Formula; Space group; System; Functional; Remark; Result
amorphous In-Ga mixed oxide with a molar In-to-Ga ratio of 1:5; -; "O atom (neighbours Ga at 1.86 Å (which has 4 O), Ga at 1.89 Å (5 O), Ga at 1.89 Å (4 O); H at 2.23 Å; 2.23 Å from the defect) at interstitial H (charge 0; as H on metal; nearest metals Ga at 2.1 Å, Ga at 2.1 Å, Ga at 2.6 Å, Ga at 3.0 Å and Ga at 3.1 Å)"; LAK on r2SCAN geometries; "a learned potential made the glass; this form is never the stable one in HSE06"; "atomic s spin population ρ_s in the PAW sphere 0.004 electrons; l = 1 projected spin population in the atom's PAW augmentation sphere 0.073 electrons"
amorphous indium gallium zinc oxide with an atomic ratio of In:Ga:Zn = 3:1:2; -; "O atom (bonded to 2 In and 2 Zn; 2.93 Å from the defect) at an O vacancy (charge 0; the missing O was bonded to 4 In; nearest metals In at 1.7 Å, In at 2.1 Å, In at 2.2 Å, In at 2.4 Å and Ga at 3.4 Å)"; r²SCAN; "not checked against measurements; a learned potential made the glass; includes a lasting rearrangement of the glass; with the core hole its sign may differ"; "initial-state contribution to the O 1s binding energy shift from the average over O atoms in the defect-free film 0.02 eV; O 1s binding energy shift in the initial-state approximation, relative to the same atom without the defect -0.31 eV"
zinc-blende Si0.5Ge0.5; -; nickel at the silicon position, atomically ordered alloy, net magnetization 1 μB/cell (q = -1), 2 μB/cell (q = -2); HSE06; the spin is unsure; "total mass-weighted distortion ΔQ (-1/-2) 2.23 amu^½ Å; largest atomic displacement between the -1 and -2 charge states 0.09 Å"
MgF2(110); -; top Mg atom (originally bonded to 5 F) carrying 2 H (the surface has 2 F fewer), 1.58 nm² cell; r2SCAN+rVV10; -; "atomic charge of Mg from Bader analysis 1.76 e; total Bader charge of the ligands -1.63 e; displacement of the Mg atom away from the surface 0.01 Å; shortest Mg–surface bond length 1.92 Å; number of bonds still linking the Mg atom to the surface 3"
Rh atom inserted into amorphous W4N; -; inserted into the largest voids, then relaxed, average over sites; r²SCAN; a learned potential made the glass; "Bader charge of Rh at the transition state of the easiest hop -0.66 e; atoms-in-molecules (AIM) volume of Rh at the saddle of the easiest diffusion jump 16.2 Å3; magnetic moment of Rh at the saddle point of the lowest-barrier hop 0.0 μB; NN distance of Rh (saddle point, lowest-barrier hop) 2.29 Å"
hydrogen interstitial in an ruthenium(0001)/amorphous HfO2/ruthenium(0001) stack; -; interface 1, 3.2 Å on the electrode side, density per area 10.5×10¹³ cm⁻²; PBEsol; one site in one model; net atomic charge of H from Bader analysis -0.18 e
hydroxylated α-quartz SiO2(0001) (9.7 geminal silanols/nm²); -; etch step (*O)2SiF(OH) + HF(g) → (*O)2SiF2 + H2O(g) (HF replacing OH), periodic slab with a lateral area of 1.44 nm²; HSE06-D3(BJ)//r2SCAN+rVV10; r2SCAN+rVV10 missed its lab check on barriers; "activation energy E_a with respect to the adsorbed reactant state 1.12 eV; barrier height relative to the separated reactants 0.60 eV; reverse activation energy relative to the adsorbed products 0.71 eV"
pristine molybdenum (110) substrate; -; "Cl atom (in C10H9ClHf; bonded to Hf, and to 3 Mo of the surface) of reacted HfCp2Cl2 (split into C10H9ClHf (on Mo), H (on Mo) and Cl (on Mo)), areal coverage of 0.89 per square nanometer"; RPBE ΔSCF on r2SCAN+rVV10 geometries; "its lab check passed, but had no case like this; other products may be lower"; binding energy of the Cl 2p3/2 photoemission line (zero at the Fermi level, calibrated using one measured line) 199.75 eV
β-Si3N4(0001) with surface densities of 6.0 nm⁻² for NH2 and 6.0 nm⁻² for NH; -; "band of the umbrella of CH3 bonded to N (mixed with the antisymmetric deformation of CH3 bonded to Si; 2 modes per cell) at the reacting site after the step N-H* + SiMe3(NMe2) → N-SiMe2(NMe2)* + CH4, lateral cell size 1.5 nm²"; r2SCAN+rVV10; "such values missed their lab check in r2SCAN+rVV10; the product may have lower forms"; "mean harmonic wavenumber weighted by IR intensity 1445 cm⁻¹; ν̃_harm with H replaced by ²H 1098 cm⁻¹"
the reaction BCl* → B* + Cl* on Co(0001); -; -; RPBE//rev-vdW-DF2; not checked against measurements; reaction energy at infinite separation of the adsorbed species 0.59 eV
gaseous Mn(OAc); -; name: (acetato)manganese; PBE0-D3(BJ)//ωB97X-D3(BJ); the quintet is spin-contaminated, so the true gap may differ much; electronic energy difference E(quintet) − E(septet) 0.74 eV
silicon (Si); Fd-3m; (111) cleavage through a layer of substitutional Be on Si sites, 1.95 Be atoms/nm² (1 per 4 primitive surface cells), charge-neutral supercell, cleaved between atomic layers 2.36 Å apart; r²SCAN; not checked against measurements; "change in rigid work of separation per Be atom relative to the pure crystal -1.00 eV; maximum traction under rigid separation 20.6 GPa; relative change in cohesive strength (peak traction) vs. the pure crystal -7.5 %"
monoclinic HfO2; P21/c; N on O's site next to a vacancy of O, in its lowest form at each charge; r²SCAN; not checked against measurements; relaxation volume in charge state 0 0.5 Å3
isolated neutral Xe–Hg atom pair; -; lowest-energy electronic solution found, vs. two non-interacting atoms; scalar-relativistic r2SCAN; not checked against measurements; "interaction energy ΔE_int at 0.4 Å 9123.4 eV; interaction energy ΔE_int at 0.45 Å 6399.8 eV; interaction energy ΔE_int at 0.5 Å 4649.0 eV; interaction energy ΔE_int at 0.6 Å 2611.6 eV; interaction energy ΔE_int at 0.7 Å 1519.7 eV; interaction energy ΔE_int at 0.8 Å 925.9 eV"
an adlayer of CH3O on Cu(111); -; 0.9 nm² cell; rev-vdW-DF2; -; "work function for an areal density of 8.9 adsorbates per nm² 3.82 eV; mean Bader charge per adsorbate at 8.9 per nm² -0.58 e; work function for an areal density of 10.0 adsorbates per nm² 4.00 eV; mean Bader charge per adsorbate at 10.0 per nm² -0.57 e"
anatase TiO2:Ba (1 Ba replacing Ti, 1 O vacancy, 8-formula-unit cell); -; lowest in energy of the arrangements tried, relaxed to σ_ij = 0, P1 space group, ideal anatase frame with a ≤ b, one domain, fixed-strain response at 0 K; PBEsol; "the same calculation in r2SCAN+rVV10 missed its lab check; the anatase cell is probably only metastable; the anatase cell is partly reconstructed; functionals give different space groups; the cell is polar, so this may be a frozen ferroelectric's response"; "secant permittivity along a between ±1 MV/cm 81.5; field-induced polarization along a at 1 MV/cm (stiffer sense) 6.30 μC/cm2; volumetric energy density on charging to 1 MV cm⁻¹ in the dielectrically stiffer sense along a 2.28 J/cm³; a-axis polarisation induced by a field of 1 MV/cm in the more polarisable sense 7.95 μC/cm2; stored energy density at 1 MV/cm along a (softer field polarity) 2.45 J/cm³"